Relaxed structures from a DFT study of these cases:
- triethylaluminium adsorbed on a full inhibitor layer of butanethiol (bound by BuSH → C4H9S* + ½ H2; 6.1 per nm²) on bare Cu(111)
- the reaction [C4H9S]* + AlEt3 → Et* + [C4H9S]AlEt2 (AlEt3 = triethylaluminium) at a full inhibitor layer of butanethiol (bound by BuSH → C4H9S* + ½ H2; 6.1 per nm²) on bare Cu(111)
- the reaction AlEt3 → AlEt2* + Et* (AlEt3 = triethylaluminium) at a full inhibitor layer of butanethiol (bound by BuSH → C4H9S* + ½ H2; 6.1 per nm²) on bare Cu(111)
- the reaction AlEt3 → C6H14Al* + H* (by C-H scission; AlEt3 = triethylaluminium) at a full inhibitor layer of butanethiol (bound by BuSH → C4H9S* + ½ H2; 6.1 per nm²) on bare Cu(111)
- triethylaluminium adsorbed on a full inhibitor layer of butanethiol (bound by BuSH → C4H9S* + ½ H2; 6.1 per nm²), less one molecule per cell, on bare Cu(111)
- the reaction [C4H9S]* + AlEt3 → Et* + [C4H9S]AlEt2 (AlEt3 = triethylaluminium) at a full inhibitor layer of butanethiol (bound by BuSH → C4H9S* + ½ H2; 6.1 per nm²), less one molecule per cell, on bare Cu(111)
- the reaction AlEt3 → AlEt2* + Et* (AlEt3 = triethylaluminium) at a full inhibitor layer of butanethiol (bound by BuSH → C4H9S* + ½ H2; 6.1 per nm²), less one molecule per cell, on bare Cu(111)
- the reaction AlEt3 → C6H14Al* + H* (by C-H scission; AlEt3 = triethylaluminium) at a full inhibitor layer of butanethiol (bound by BuSH → C4H9S* + ½ H2; 6.1 per nm²), less one molecule per cell, on bare Cu(111)

They can include metastable forms and reference structures, such as a clean host or a free molecule. Learned potentials proposed many of the starting structures, and made any amorphous part.

A slab (AlC38Cu108H87S8), relaxed in r2SCAN+rVV10 with the first 54 atoms held:
242
Lattice="13.0813 0 0 -6.5407 11.3288 0 0 0 30" pbc="T T F"
Cu 2.907 0 6
Cu 7.267 0 6
Cu 11.628 0 6
Cu 0.727 1.259 6
Cu 5.087 1.259 6
Cu 9.448 1.259 6
Cu -1.454 2.518 6
Cu 2.907 2.518 6
Cu 7.267 2.518 6
Cu 0.727 3.776 6
Cu 5.087 3.776 6
Cu 9.448 3.776 6
Cu -1.454 5.035 6
Cu 2.907 5.035 6
Cu 7.267 5.035 6
Cu -3.634 6.294 6
Cu 0.727 6.294 6
Cu 5.087 6.294 6
Cu -1.454 7.553 6
Cu 2.907 7.553 6
Cu 7.267 7.553 6
Cu -3.634 8.811 6
Cu 0.727 8.811 6
Cu 5.087 8.811 6
Cu -5.814 10.07 6
Cu -1.453 10.07 6
Cu 2.907 10.07 6
Cu 1.454 0 8.056
Cu 5.814 0 8.056
Cu 10.174 0 8.056
Cu -0.727 1.259 8.056
Cu 3.634 1.259 8.056
Cu 7.994 1.259 8.056
Cu 1.454 2.518 8.056
Cu 5.814 2.518 8.056
Cu 10.174 2.518 8.056
Cu -0.727 3.776 8.056
Cu 3.634 3.776 8.056
Cu 7.994 3.776 8.056
Cu -2.907 5.035 8.056
Cu 1.454 5.035 8.056
Cu 5.814 5.035 8.056
Cu -0.727 6.294 8.056
Cu 3.634 6.294 8.056
Cu 7.994 6.294 8.056
Cu -2.907 7.553 8.056
Cu 1.454 7.553 8.056
Cu 5.814 7.553 8.056
Cu -5.087 8.811 8.056
Cu -0.727 8.811 8.056
Cu 3.634 8.811 8.056
Cu -2.907 10.07 8.056
Cu 1.454 10.07 8.056
Cu 5.814 10.07 8.056
Cu 2.172 1.247 10.136
Cu 6.531 1.244 10.131
Cu 10.887 1.245 10.136
Cu -0.009 2.503 10.073
Cu 4.358 2.524 10.113
Cu 8.718 2.522 10.103
Cu 2.185 3.748 10.093
Cu 6.522 3.745 10.106
Cu 10.893 3.745 10.097
Cu -0.033 5.025 10.079
Cu 4.355 5.025 10.102
Cu 8.722 5.025 10.103
Cu -2.192 6.302 10.097
Cu 2.184 6.3 10.092
Cu 6.518 6.303 10.107
Cu -0.009 7.545 10.078
Cu 4.356 7.523 10.119
Cu 8.718 7.525 10.108
Cu -2.194 8.804 10.142
Cu 2.169 8.802 10.143
Cu 6.528 8.805 10.136
Cu -4.361 10.06 10.092
Cu 0.002 10.062 10.104
Cu 4.361 10.062 10.094
Cu -2.175 11.311 10.094
Cu 2.183 11.313 10.095
Cu 6.545 11.311 10.099
Cu 0.726 1.285 12.147
Cu 5.091 1.277 12.137
Cu 9.455 1.267 12.147
Cu 0.723 3.802 12.085
Cu -1.443 5.026 12.107
Cu 2.86 5.027 12.099
Cu 7.282 5.028 12.06
Cu 0.725 6.251 12.087
Cu 5.087 8.771 12.149
Cu -5.809 10.117 12.145
Cu 2.91 10.114 12.141
Cu -3.629 11.262 12.124
Cu 0.734 11.264 12.138
Cu 5.093 11.259 12.138
Cu -1.433 2.567 12.151
Cu 2.873 2.598 12.183
Cu 7.266 2.584 12.157
Cu 5.085 3.782 12.206
Cu 9.471 3.754 12.176
Cu -3.61 6.299 12.191
Cu 5.083 6.268 12.215
Cu -1.433 7.486 12.152
Cu 2.872 7.454 12.188
Cu 7.264 7.47 12.158
Cu -3.629 8.784 12.155
Cu 0.723 8.765 12.164
Cu -1.443 10.114 12.158
S 3.563 1.241 13.874
S 7.922 1.271 13.894
S 12.273 1.253 13.907
S -0.817 8.812 13.934
S 3.558 8.818 13.891
S 7.917 8.803 13.905
S 10.023 5.008 14.027
S 4.954 5.013 14.126
H 7.174 5.852 14.588
H 7.111 4.09 14.727
H -0.873 5.864 14.659
H -0.947 4.095 14.803
C -1.481 5.026 15.013
C 6.587 5.016 14.983
H 5.435 0.593 15.235
H 0.913 2.314 15.223
H 5.186 2.352 15.235
H -3.322 9.6 15.233
H 5.367 9.633 15.247
H 1.022 9.697 15.218
H 1.049 0.552 15.271
H 9.764 0.584 15.281
C 0.348 1.386 15.347
C 4.688 1.383 15.33
H 9.579 2.348 15.257
H 5.256 7.861 15.281
C 9.042 1.401 15.361
H -3.515 7.843 15.357
H 0.916 7.939 15.364
C -4.049 8.798 15.383
C 4.683 8.788 15.36
C 0.335 8.864 15.386
C -1.8 5.178 16.486
C 6.446 5.154 16.486
H 3.36 0.315 16.632
C 3.889 1.276 16.613
C 8.239 1.333 16.645
C -0.445 1.361 16.638
H 3.117 2.053 16.625
H -1.179 2.176 16.633
H -2.433 6.063 16.626
C 3.879 8.86 16.644
H 3.268 9.771 16.637
H -5.364 9.947 16.631
H -1.013 9.964 16.64
H 7.676 0.392 16.671
H 12.057 0.431 16.687
H 7.492 2.136 16.655
H 5.861 6.05 16.725
H 8.37 6.068 16.661
H 3.179 8.017 16.681
H -1.203 8.226 16.748
H 7.444 8.219 16.713
C -4.85 8.978 16.659
C -0.453 9.021 16.675
H -2.395 4.324 16.831
H 5.883 4.306 16.896
H 8.394 4.342 16.873
H 0.048 6.157 16.968
C 7.825 5.242 17.129
H 0.074 4.433 17.261
C -0.555 5.326 17.351
H 5.573 0.664 17.813
H 1.003 2.417 17.829
H 3.283 4.182 17.821
H -3.138 9.6 17.81
H 1.235 9.743 17.801
H 5.48 9.671 17.836
H 1.184 0.677 17.864
H 9.885 0.65 17.852
C 4.764 1.4 17.855
C 9.121 1.435 17.886
C 0.438 1.479 17.876
H 5.25 2.382 17.865
H 9.666 2.387 17.862
H 5.357 7.927 17.899
C 4.761 8.846 17.889
C -3.974 8.897 17.908
C 0.441 8.997 17.913
H 2.476 5.73 17.99
H -3.521 7.9 17.963
H 0.951 8.029 17.973
C 3.083 4.994 18.529
C 7.789 5.427 18.636
H 4.048 5.466 18.739
C -0.924 5.574 18.807
H 7.193 6.302 18.911
H -1.622 6.412 18.884
H 8.792 5.562 19.049
C 3.967 1.211 19.136
H 7.341 4.564 19.131
H 3.488 0.229 19.187
H 7.811 0.369 19.249
C 8.33 1.329 19.182
C -0.366 1.423 19.167
H 3.144 1.941 19.168
H 7.575 2.117 19.247
H -1.11 2.222 19.198
H -1.418 4.701 19.241
C 3.959 8.943 19.181
C -4.741 9.186 19.192
C -0.324 9.257 19.204
H 3.374 9.867 19.215
H -5.171 10.191 19.179
H -0.786 10.247 19.198
H 12.181 0.472 19.255
H 3.261 8.107 19.271
H -1.122 8.525 19.346
H 7.517 8.483 19.327
H -0.052 5.803 19.419
H 1.449 4.005 19.565
C 2.404 4.487 19.81
H 4.606 1.3 20.021
H 0.273 1.529 20.046
H 8.978 1.419 20.056
H 5.823 3.586 20.093
H 4.612 8.93 20.057
H -4.093 9.112 20.07
H 0.335 9.204 20.074
H 2.119 5.351 20.43
H 5.183 5.904 20.897
Al 3.478 3.319 20.978
C 5.397 3.733 21.094
C 5.678 5.175 21.546
H 6.745 5.418 21.541
H 1.92 1.43 21.655
H 5.929 3.026 21.741
C 2.615 2.063 22.223
H 4.216 0.579 22.383
H 5.315 5.355 22.561
H 1.966 2.627 22.907
C 3.573 1.18 23.033
H 3.048 0.485 23.693
H 4.238 1.78 23.659

A slab (C32Cu108H72S8), relaxed in r2SCAN+rVV10 with the first 54 atoms held:
220
Lattice="13.0813 0 0 -6.5407 11.3288 0 0 0 27.5" pbc="T T F"
Cu 2.907 0 6
Cu 7.267 0 6
Cu 11.628 0 6
Cu 0.727 1.259 6
Cu 5.087 1.259 6
Cu 9.448 1.259 6
Cu -1.454 2.518 6
Cu 2.907 2.518 6
Cu 7.267 2.518 6
Cu 0.727 3.776 6
Cu 5.087 3.776 6
Cu 9.448 3.776 6
Cu -1.454 5.035 6
Cu 2.907 5.035 6
Cu 7.267 5.035 6
Cu -3.634 6.294 6
Cu 0.727 6.294 6
Cu 5.087 6.294 6
Cu -1.454 7.553 6
Cu 2.907 7.553 6
Cu 7.267 7.553 6
Cu -3.634 8.811 6
Cu 0.727 8.811 6
Cu 5.087 8.811 6
Cu -5.814 10.07 6
Cu -1.453 10.07 6
Cu 2.907 10.07 6
Cu 1.454 0 8.055
Cu 5.814 0 8.055
Cu 10.174 0 8.055
Cu -0.727 1.259 8.055
Cu 3.634 1.259 8.055
Cu 7.994 1.259 8.055
Cu 1.454 2.518 8.055
Cu 5.814 2.518 8.055
Cu 10.174 2.518 8.055
Cu -0.727 3.776 8.055
Cu 3.634 3.776 8.055
Cu 7.994 3.776 8.055
Cu -2.907 5.035 8.055
Cu 1.454 5.035 8.055
Cu 5.814 5.035 8.055
Cu -0.727 6.294 8.055
Cu 3.634 6.294 8.055
Cu 7.994 6.294 8.055
Cu -2.907 7.553 8.055
Cu 1.454 7.553 8.055
Cu 5.814 7.553 8.055
Cu -5.087 8.811 8.055
Cu -0.727 8.811 8.055
Cu 3.634 8.811 8.055
Cu -2.907 10.07 8.055
Cu 1.454 10.07 8.055
Cu 5.814 10.07 8.055
Cu 6.526 1.241 10.14
Cu 10.879 1.243 10.123
Cu 2.175 1.253 10.123
Cu -0.005 2.503 10.077
Cu 4.363 2.515 10.131
Cu 8.718 2.518 10.095
Cu 2.194 3.743 10.104
Cu 6.527 3.746 10.099
Cu 10.887 3.762 10.078
Cu -0.029 5.024 10.088
Cu 4.361 5.025 10.109
Cu 8.707 5.024 10.118
Cu -2.195 6.286 10.077
Cu 2.192 6.303 10.102
Cu 6.525 6.301 10.098
Cu -0.004 7.543 10.08
Cu 4.362 7.533 10.13
Cu 8.717 7.529 10.095
Cu -2.201 8.806 10.121
Cu 2.175 8.797 10.126
Cu 6.525 8.808 10.142
Cu -4.37 10.063 10.083
Cu -0.001 10.057 10.116
Cu 4.371 10.073 10.107
Cu -2.169 11.307 10.109
Cu 2.173 11.313 10.088
Cu 6.542 11.318 10.116
Cu 9.429 1.256 12.15
Cu -1.467 2.563 12.088
Cu 7.281 2.576 12.146
Cu 0.728 3.798 12.094
Cu -1.44 5.027 12.133
Cu 2.875 5.022 12.105
Cu 7.265 5.026 12.097
Cu 0.727 6.251 12.095
Cu -1.467 7.489 12.087
Cu 7.277 7.477 12.147
Cu -3.653 8.8 12.144
Cu 2.909 10.106 12.1
Cu -3.64 11.278 12.094
Cu 5.109 1.247 12.176
Cu 0.761 1.297 12.155
Cu 2.89 2.573 12.219
Cu 9.458 3.745 12.162
Cu 5.102 3.753 12.193
Cu -3.624 6.31 12.16
Cu 5.103 6.299 12.192
Cu 2.89 7.467 12.212
Cu 0.765 8.756 12.155
Cu 5.1 8.806 12.178
Cu -5.81 10.123 12.158
Cu -1.465 10.067 12.185
Cu 0.735 11.252 12.155
Cu 5.077 11.313 12.186
S -0.655 1.217 13.91
S 3.64 1.262 13.93
S 7.831 1.273 13.922
S -0.658 8.825 13.906
S 3.606 8.781 13.926
S 7.852 8.772 13.924
S 10.134 5.024 13.963
S 5.24 5.029 14.058
H 7.317 4.126 14.931
H 7.34 5.897 14.912
H -0.938 4.115 14.972
H -0.919 5.896 14.966
H 9.71 2.162 15.147
H -3.353 7.867 15.139
H 1.072 0.148 15.207
H 9.66 0.388 15.219
C -1.531 5.012 15.169
C 6.733 5.022 15.158
H -3.372 9.642 15.19
H 1.057 9.911 15.201
C 9.06 1.298 15.309
H 5.487 8.211 15.326
C -3.986 8.744 15.3
C 0.027 0.391 15.414
H 5.454 1.932 15.363
C 0.022 9.638 15.419
C 4.367 1.969 15.479
H 4.057 3.015 15.5
H 4.135 7.081 15.512
C 4.406 8.138 15.468
H 6.01 10.787 15.528
H -0.558 10.554 15.555
H 0.532 2.167 16.504
H 0.592 7.86 16.47
H 4.214 0.161 16.634
C -0.128 1.299 16.618
C 8.322 1.373 16.634
H 11.93 1.692 16.647
C -2.105 5.022 16.572
C 6.277 5.044 16.609
H -1.101 8.283 16.649
C -4.704 8.697 16.636
C -0.091 8.707 16.61
H 4.205 9.953 16.608
H 7.625 0.533 16.713
H 2.801 1.197 16.726
C 3.896 1.209 16.703
H 7.709 2.28 16.654
H 10.322 4.151 16.693
H -2.753 5.899 16.684
H 7.735 7.81 16.671
H 2.841 8.858 16.748
C 3.935 8.894 16.696
H -5.372 9.559 16.722
H 5.63 4.181 16.796
H 5.656 5.93 16.775
H 8.045 4.158 17.483
H 8.071 5.9 17.457
H -0.403 4.149 17.563
C 7.415 5.042 17.627
H -0.408 5.903 17.556
C -1.052 5.025 17.673
H -3.08 7.814 17.741
H 9.89 0.462 17.789
C 9.266 1.362 17.833
H 9.954 2.212 17.76
C -3.741 8.686 17.82
H -3.09 9.566 17.761
H 1.199 0.202 17.915
C 0.171 0.579 17.93
H 5.523 1.874 17.948
H 5.623 8.333 17.91
C 0.208 9.415 17.928
H 1.216 9.843 17.894
C 4.429 1.823 17.997
C 4.528 8.317 17.98
H -0.476 10.266 18.036
H 6.069 11.022 18.004
H 4.077 2.859 18.069
H 4.243 7.262 18.06
C -0.036 1.473 19.145
H 0.616 2.35 19.103
C -1.692 5.033 19.056
C 6.881 5.071 19.054
H 0.77 7.649 19.055
C 0.078 8.492 19.131
H 4.366 0.019 19.209
C 4.005 1.051 19.24
C 8.528 1.415 19.163
H 12.014 1.834 19.19
H 7.927 2.325 19.24
H -2.328 4.154 19.198
H 6.242 4.204 19.247
H -2.325 5.917 19.189
H 6.275 5.965 19.225
H 7.987 7.776 19.249
H -0.933 8.08 19.199
C -4.462 8.662 19.161
C 4.08 9.06 19.232
H 4.386 10.11 19.204
H 7.852 0.563 19.272
H 2.916 1.015 19.329
H 2.993 9.038 19.335
H -5.104 9.539 19.276
H -0.943 5.036 19.85
H 7.687 5.064 19.791
H 9.222 1.401 20.007
H -3.757 8.653 19.996
H 0.174 0.942 20.077
H 4.398 1.513 20.147
H 4.51 8.613 20.131
H 0.291 9.015 20.066

A slab (AlC38Cu108H87S8), relaxed in r2SCAN+rVV10 with the first 54 atoms held:
242
Lattice="13.0813 0 0 -6.5407 11.3288 0 0 0 30" pbc="T T F"
Cu 2.907 0 6
Cu 7.267 0 6
Cu 11.628 0 6
Cu 0.727 1.259 6
Cu 5.087 1.259 6
Cu 9.448 1.259 6
Cu -1.454 2.518 6
Cu 2.907 2.518 6
Cu 7.267 2.518 6
Cu 0.727 3.776 6
Cu 5.087 3.776 6
Cu 9.448 3.776 6
Cu -1.454 5.035 6
Cu 2.907 5.035 6
Cu 7.267 5.035 6
Cu -3.634 6.294 6
Cu 0.727 6.294 6
Cu 5.087 6.294 6
Cu -1.454 7.553 6
Cu 2.907 7.553 6
Cu 7.267 7.553 6
Cu -3.634 8.811 6
Cu 0.727 8.811 6
Cu 5.087 8.811 6
Cu -5.814 10.07 6
Cu -1.453 10.07 6
Cu 2.907 10.07 6
Cu 1.454 0 8.056
Cu 5.814 0 8.056
Cu 10.174 0 8.056
Cu -0.727 1.259 8.056
Cu 3.634 1.259 8.056
Cu 7.994 1.259 8.056
Cu 1.454 2.518 8.056
Cu 5.814 2.518 8.056
Cu 10.174 2.518 8.056
Cu -0.727 3.776 8.056
Cu 3.634 3.776 8.056
Cu 7.994 3.776 8.056
Cu -2.907 5.035 8.056
Cu 1.454 5.035 8.056
Cu 5.814 5.035 8.056
Cu -0.727 6.294 8.056
Cu 3.634 6.294 8.056
Cu 7.994 6.294 8.056
Cu -2.907 7.553 8.056
Cu 1.454 7.553 8.056
Cu 5.814 7.553 8.056
Cu -5.087 8.811 8.056
Cu -0.727 8.811 8.056
Cu 3.634 8.811 8.056
Cu -2.907 10.07 8.056
Cu 1.454 10.07 8.056
Cu 5.814 10.07 8.056
Cu 2.185 1.248 10.13
Cu 6.541 1.245 10.117
Cu 10.897 1.242 10.117
Cu 0.011 2.508 10.082
Cu 4.361 2.528 10.112
Cu 8.723 2.522 10.083
Cu 2.188 3.74 10.101
Cu -2.167 3.78 10.11
Cu 6.525 3.771 10.136
Cu 0 5.021 10.087
Cu 4.338 5.028 10.113
Cu 8.698 5.015 10.088
Cu -2.21 6.272 10.093
Cu 2.158 6.304 10.127
Cu 6.514 6.293 10.119
Cu 0.001 7.522 10.103
Cu 4.343 7.524 10.11
Cu 8.718 7.523 10.101
Cu -2.198 8.803 10.125
Cu 2.174 8.797 10.136
Cu 6.538 8.805 10.125
Cu -4.366 10.055 10.096
Cu -0.001 10.053 10.106
Cu 4.366 10.072 10.089
Cu -2.17 11.308 10.091
Cu 2.177 11.319 10.083
Cu 6.548 11.312 10.117
Cu 5.127 1.271 12.108
Cu 9.461 1.277 12.121
Cu -1.431 2.566 12.097
Cu 7.267 2.589 12.138
Cu 0.758 3.761 12.134
Cu 9.527 3.758 12.114
Cu 2.822 5.02 12.119
Cu -1.495 7.497 12.081
Cu 7.243 7.504 12.142
Cu 5.101 8.786 12.11
Cu 2.899 10.123 12.096
Cu 0.725 11.239 12.135
Cu -3.637 11.259 12.102
Cu 0.768 1.271 12.154
Cu 2.911 2.557 12.229
Cu 5.075 3.785 12.201
Cu -1.394 5.053 12.184
Cu 7.236 5.059 12.153
Cu 9.43 6.243 12.166
Cu 5.068 6.293 12.191
Cu 2.875 7.475 12.233
Cu -3.64 8.758 12.168
Cu 0.743 8.751 12.159
Cu -5.81 10.103 12.177
Cu -1.475 10.093 12.165
Cu 5.08 11.274 12.166
Cu 0.728 6.224 12.26
S 7.947 1.254 13.849
S 3.758 1.153 13.887
S 12.38 1.195 13.873
S 8.657 4.841 13.928
S -5.104 8.847 13.948
S 3.697 8.938 13.866
S -0.639 8.99 13.925
C -0.896 5.732 14.028
S 4.703 5.078 14.121
H 0.048 6.243 14.248
H -1.628 6.511 14.246
Al 2.342 5.113 14.635
H -0.252 3.834 14.843
H -1.982 4.01 14.796
C -1.053 4.554 14.971
H 5.792 1.23 15.172
H 9.724 2.162 15.175
H 1.309 2.804 15.152
H -3.024 6.331 15.222
H 1.276 7.402 15.228
H 5.72 9.092 15.161
H 9.615 0.397 15.325
C 9.04 1.326 15.335
H -3.764 10.26 15.348
C 0.027 0.57 15.45
H 1.106 0.732 15.4
C 4.779 1.565 15.382
H 4.807 2.655 15.418
C 9.115 5.823 15.421
H -3.226 8.58 15.423
C 4.726 8.715 15.392
H 1.147 9.623 15.399
H -0.163 10.809 15.405
H 6.38 10.828 15.443
H 2.966 2.905 15.536
H 6.483 4.287 15.531
H 6.422 6.056 15.484
H 8.346 6.588 15.512
H 4.819 7.634 15.506
C -4.102 9.229 15.462
C 0.061 9.747 15.45
C 5.821 5.153 15.598
H 2.932 7.299 15.637
C 2.032 3.439 15.667
C 1.998 6.752 15.728
H -1.043 4.888 16.02
H 7.641 2.413 16.545
H 9.892 4.123 16.475
H 3.105 1.04 16.629
C 4.197 0.959 16.65
H 11.395 1.153 16.594
C 8.224 1.486 16.605
H -0.394 2.322 16.617
H 3.01 9.287 16.564
C 4.101 9.364 16.62
H 4.335 10.432 16.621
H 7.502 0.669 16.676
C -0.602 1.251 16.65
C 9.234 4.971 16.672
H -0.344 8.017 16.654
C -4.908 9.021 16.735
C -0.533 9.092 16.683
H -1.619 9.209 16.664
H 7.316 9.694 16.739
H -2.114 11.22 16.675
H 7.757 8.007 16.757
H 4.347 4.304 16.888
H 8.261 4.556 16.942
C 5.011 5.17 16.875
H 4.353 6.04 16.875
C 1.718 3.502 17.16
C 1.654 6.646 17.214
H 0.758 3.978 17.369
H 0.678 6.187 17.389
H -2.39 6.317 17.505
H 1.69 2.505 17.611
H 2.467 4.066 17.718
H 1.636 7.632 17.691
H 9.811 2.31 17.798
C -3.29 5.783 17.838
H 2.379 6.051 17.77
H 0.992 0.574 17.934
H 9.669 0.567 17.896
C 9.087 1.493 17.862
C 4.719 1.641 17.912
H 5.811 1.61 17.922
H 4.447 2.696 17.87
H 4.267 7.669 17.906
C 4.572 8.716 17.92
H 1.113 9.714 17.922
C -0.101 0.654 17.963
H -3.21 8.6 17.975
H 5.666 8.711 17.959
C -4.083 9.256 17.996
C 0.018 9.692 17.973
H -3.697 10.278 17.986
H -0.295 10.738 18.041
H 6.073 10.956 18.045
H 6.507 4.284 18.139
C 5.87 5.176 18.136
H 6.548 6.038 18.109
H 9.066 6.552 18.117
H -2.183 4.195 18.815
H 7.671 2.526 19.15
C 10.126 4.931 19.054
C 4.173 1.047 19.204
H 3.081 1.111 19.234
C -0.521 1.445 19.194
C 8.287 1.623 19.152
H -0.12 2.46 19.162
H -0.105 7.902 19.193
C -0.425 8.946 19.225
H 2.918 9.337 19.179
C 4.01 9.373 19.174
H 7.621 0.768 19.294
H 11.473 1.521 19.264
H 7.807 8.009 19.322
C -4.862 9.022 19.284
H -1.513 8.954 19.325
H 4.306 10.421 19.253
H -2.094 11.324 19.314
H 9.248 4.386 19.408
C 5.039 5.207 19.412
H 7.384 9.719 19.379
H 4.379 4.338 19.472
H 4.41 6.099 19.456
H -2.587 5.544 19.879
H 8.948 1.676 20.021
H -0.162 0.972 20.111
H 4.56 1.583 20.074
H 4.362 8.863 20.074
H -0.007 9.399 20.127
H -4.222 9.151 20.16
H 5.675 5.204 20.3
